We ran PBEsol on Fe₂WCSn (space group No. 123) (remark: doubtful) and found that its magnetocrystalline anisotropy (positive for an easy axis) is 0.258 meV/atom and its magnetocrystalline anisotropy per volume (positive for an easy axis) is 3.260 MJ/m³. When Hf₃Se₄Te₂ (space group No. 12) is calculated with rev-vdW-DF2, the volume is 26.8 Å³ per atom.